Calculated properties

## gas-phase oxidative addition Mo(EtCp)2 + CH3CH2I → Mo(C2H5)(EtCp)2I
PW6B95-D3(BJ)//ωB97X-D3(BJ) results
remark: the same calculation in ωB97M-V missed its lab check on activation energies; backside and radical paths weren't searched
enthalpy barrier at 298 K with respect to the free reactants on the singlet potential energy surface: 35.9 kJ mol⁻¹

## vacancy-compensated Ca-doped Pca2₁ Hf₀.₂₅Zr₀.₇₅O₂, Ca on 6.25% of cation sites and vacancies on 3.12% of O sites, stress-free, one Zr₂₃Hf₇Ca₂O₆₂ SQS, homogeneous ferroelectric reversal, oxygen shifting across the cation planes via the Pbcm phase
r2SCAN+rVV10 results
VTS per cation: 33.43 Å3
calculated bandgap (at the transition state): 3.75 eV

## S/Mo(100) at a coverage of 10.1 atoms/nm², recoil ejection of Mo from the surface, Mo given 11.1 eV along the outward surface normal, 9 Mo-Mo and 4 Mo-S bonds to the rest of the surface, Δz = 1.56 Å below the highest atom, 0.79 nm² cell, 0 K, single run
r2SCAN molecular dynamics results
potential energy gain after 12.8 fs: 1.65 eV
potential energy gain after 23.74 fs: 3.33 eV
potential energy gain after 38.67 fs: 4.10 eV
potential energy gain after 52.04 fs: 5.14 eV
potential energy gain after 69.43 fs: 6.04 eV
potential energy gain after 88.99 fs: 6.78 eV

## organosilicate glass (SiCOH) with one methyl group to each Si (modelled as Si22C22O33H66), reaction Si-O + H2S → Si-SH + H-O of one molecule with one Si-O bond, at one 1.63 Å bond picked as typical, with the attacked Si bonded to 3 O and 1 C, and the leaving O to 2 Si at an angle of 133° to the bond
rev-vdW-DF2 on r2SCAN+rVV10 geometries results
remark: the same calculation in r2SCAN+rVV10 missed its lab check on reaction energies; the glass is a bond-switching model
overall reaction energy from the free gas molecule and guest-free glass to the product (negative if downhill): 0.80 eV

## bare InAs(110), F atom (in F5W; bonded to W; F-W 1.90 Å; one of 4 alike) of the adsorbed product of the step WF6 → WF5* + F*, coverage 0.64 per nm²
r2SCAN on r2SCAN+rVV10 geometries results
remark: the product may have lower forms
ground-state Bader charge of F: -0.68 e
difference between the highest and lowest initial-state F 1s shifts of like atoms: 0.31 eV

## AlN (wurtzite), Mg content 8.33% and Sn content 8.33% of cation sites, stress-free, single Al₄₀Mg₄Sn₄N₄₈ special quasirandom structure, collective polarization reversal through the hexagonal-BN-like intermediate
PBEsol results
remark: the same calculation in r2SCAN+rVV10 missed its lab check; real films switch at far lower fields
intrinsic Ec from the steepest slope of the path (forward): 24.0 MV/cm
ideal coercive field from the steepest point of the switching energy profile, backward: 23.5 MV/cm

## V/1H-MoTe₂ monolayer with one upper-face Te monovacancy (one V atom, no substrate), as adsorbed, bottom-side approach
r2SCAN+rVV10 results
net Bader charge of V: 0.82 e
V magnetic moment (Hirshfeld): 3.31 Bohr magnetons
total magnetic moment: 5 Bohr magnetons
shortest V-Te distance: 2.63 Å
shortest V-Mo distance: 3.19 Å

## the reaction Ti(N(CH3)2)3(Cp)* → Ti(cyclo[CCHCHCHCH])(N(CH3)2)3* + H* on Si-terminated C54-TiSi2(111) precovered with 7.7 CH3 per nm², 1.82 nm² cell
harmonic transition-state theory on r2SCAN+rVV10//rev-vdW-DF2 results
remark: the same calculation in rev-vdW-DF2 missed its lab check on clean surfaces' barriers; the barrier may be too high, as the path starts above the reactants' lowest state; the surface itself rearranges; the layer rearranges into a higher form than its reference, and a lower one may exist; may be too fast, as any rise to the separated fragments isn't counted
log₁₀ of the reaction probability per gas-surface collision at 300 °C, without blocking by the layer: -26.6

## zinc-blende GaAs [F-43m], As on Ga's site next to Si on Ga's site, charge +1, Cs symmetry, local vibrational mode: the 2nd highest of 3
r2SCAN results
remark: the cell may be too small
isotopic shift Δν in the harmonic approximation (³⁰Si relative to ²⁸Si at the Si atom of the defect): -10.2 1/cm

## aluminum arsenide (AlAs), antisite aluminum on the arsenic sublattice, N↑ − N↓ equivalent to 2 μB at q = 0 and 1 μB at q = -1
DD-r2SCAN results
remark: from an extrapolated curve; such barriers missed their lab check, and real ones can be far lower
ΔEb for electron capture, q = 0 (classical, from potential energy curves along the configuration coordinate): 0.54 eV
height of the crossing point above the initial-state minimum in the configuration coordinate diagram, hole capture at q = -1: 0.75 eV

## wurtzite AlN [P63mc], Al on N's site, net spin 1 μB at charge -1 and 0 μB at charge -2
HISS results
remark: such values missed their lab check
emission FWHM at 0 K for electron capture in charge state -1: 0.50 eV
PL band width W(0 K) for hole capture by the -2 state: 0.50 eV

## HfO2 [Pca21], N on O's site, on the O site with 3 Hf neighbours at a mean 2.10 Å, net spin 1 μB at charge 0 and 0 μB at charge -1, in a metastable form at charge -1
r2SCAN results
remark: this method missed its lab check
ε(0/-) − Ev: 1.59 eV
Ec − ε(0/-): 3.35 eV

## the reaction 3 Ni(EtCp)2(g) + 11/2 AlCl3(g) → Ni3Al(s) + 9/2 AlCl(g) + 21 C2H2(g) + 12 HCl(g)
ωB97M(2) with measured sublimation enthalpies and rev-vdW-DF2's formation energy of the solid results
remark: the same calculation in ωB97M-V missed its lab check
enthalpy of reaction at 298 K: 64.03 eV

## SiO₂/Si(001) (model 3), Si dangling bond (backed by three Si, a centre of the Pb family) with Al in place of the Si near the interface, 0.9 angstroms inside the silicon from interface 1
TASK results
remark: one site in one model; one charge is only metastable; the same calculation in HSE06 missed its lab check
thermodynamic charge-state transition energy (0/-1) from the top of the silicon valence band: 1.15 eV

## distorted, bare (100) slab of cubic TaN, C atom (bonded to 3 H and N; one of 3 alike) of intact adsorbed NMe3, coverage = 0.65/nm2
RPBE ΔSCF on r2SCAN+rVV10 geometries results
remark: not checked against measurements; the thin slab distorts; the surface is metastable, as it has a lower form; the slab is probably too thin, so it may be 0.4 eV off; the hole is probably overscreened in this small cell
core-level C 1s binding-energy shift (relative to C bonded to 3 H and N in gaseous NMe3, after adding the adsorbate-free surface's work function): -1.30 eV

## a-InGaZnO (In:Ga:Zn = 2:1:1), In atom (bonded to 6 O; 3.75 Å from the defect) at an O vacancy (charge +2; the missing O was bonded to 3 In and 1 Zn; nearest metals In at 2.2 Å, In at 2.4 Å, In at 2.4 Å, Zn at 2.9 Å and Ga at 3.5 Å)
HSE06 on r2SCAN geometries results
remark: such values missed their lab check, which had only other elements; a learned potential made the glass; includes a lasting rearrangement of the glass
QCC C_Q for In-115: 86 MHz